Simulation summary

At the r2SCAN level, the (100) surface of MgGa2SiN4 (space group I-42m) (11.4 Å film) shows a surface energy of 3.51 J/m2.